With PET-OMat-S (machine-learned potential), we obtain for NaHg<sub>2</sub>GaS<sub>4</sub> (P1, triclinic) a formation energy of -0.52 eV atom⁻¹.
With WC, we obtain for In5GaSe8 (I-4) (remark: doubtful: it includes the strain energy of another functional's geometry) a formation energy of -0.49 eV atom⁻¹.
Calculations on BeCu<sub>2</sub>I<sub>4</sub> (I-42m, tetragonal) with r2SCAN yield a formation energy of -0.54 eV atom⁻¹.
With HSE06, we obtain for NaSnF2Br (P21/m) a formation energy of -2.10 eV atom⁻¹.
Calculations on ZnCd4Se5 (I-4) with PET-OMAD-S (machine-learned potential) yield a formation energy of -0.58 eV atom⁻¹.
Calculations on NaInAsH (P6<sub>3</sub>mc, hexagonal) with HSE06 yield a formation energy of -0.33 eV atom⁻¹.
Calculations on TaWCu<sub>2</sub>Rh<sub>2</sub> (Imm2, orthorhombic) with r²SCAN+SOC yield a formation energy of 0.04 eV atom⁻¹.
Calculations on Fe<sub>3</sub>Cu (Pm-3m, cubic) with RPA@PBEsol (remark: doubtful: it includes the strain energy of another functional's geometry) yield a formation energy of 0.15 eV atom⁻¹.
With PBEsol, we obtain for V<sub>5</sub>Mn<sub>6</sub>Si (Cmmm, orthorhombic) a formation energy of -0.40 eV atom⁻¹.
Calculations on IrAgCu<sub>2</sub>Ga<sub>4</sub> (P3m1, trigonal) with LDA (remark: doubtful: it includes the strain energy of another functional's geometry) yield a formation energy of -0.15 eV atom⁻¹.
Calculations on BeHg4Se3S2 (Imm2) with SG4 yield a formation energy of -0.24 eV atom⁻¹.
With PBEsol+D3, we obtain for BaSr3O3 (Imm2) (remark: doubtful: it includes the strain energy of another functional's geometry) a formation energy of -2.39 eV atom⁻¹.
Calculations on Bi<sub>2</sub>FeAlO<sub>6</sub> (P4/mmm, tetragonal) with PBEsol (remark: doubtful) yield a formation energy of -1.57 eV atom⁻¹.
With PBEsol, we obtain for AuSnSb (P213) a formation energy of -0.16 eV atom⁻¹.
Calculations on MgCd3Zn2O6 (Cm) with MACE-MPA-0 (machine-learned potential) yield a formation energy of -1.54 eV atom⁻¹.
Calculations on C4H9NO2S (P-1) with rVV10 (remark: doubtful: the cell isn't fully relaxed) yield a formation energy of -0.45 eV atom⁻¹.
Calculations on Sn<sub>2</sub>PtTe<sub>6</sub> (P-3m1, trigonal) with r2SCAN (remark: doubtful: it includes the strain energy of another functional's geometry) yield a formation energy of -0.24 eV atom⁻¹.
Calculations on Co2Ag2Ru (I4mm) with PBEsol yield a formation energy of 0.30 eV atom⁻¹.
Calculations on ZrIr2Pd (P4/mmm) with PBEsol yield a formation energy of -0.71 eV atom⁻¹.
With r2SCAN, we obtain for LuScTa<sub>2</sub>N<sub>4</sub>O<sub>2</sub> (Fmm2, orthorhombic) a formation energy of -2.01 eV atom⁻¹.
Calculations on Na<sub>2</sub>AgCl (Cmcm, orthorhombic) with GAM yield a formation energy of -0.78 eV atom⁻¹.
With revTPSS, we obtain for C4H6Cl10Sn4 (P-1) (remark: doubtful: it includes the strain energy of another functional's geometry) a formation energy of -0.49 eV atom⁻¹.
With MACE-MPA-0 (machine-learned potential), we obtain for KCd<sub>4</sub>Bi<sub>3</sub> (P4/mmm, tetragonal) a formation energy of -0.12 eV atom⁻¹.
With HSE06+D3(BJ), we obtain for Hf<sub>2</sub>NbS<sub>3</sub>Te<sub>3</sub> (P3m1, trigonal) (remark: doubtful: it includes the strain energy of another functional's geometry) a formation energy of -1.16 eV atom⁻¹.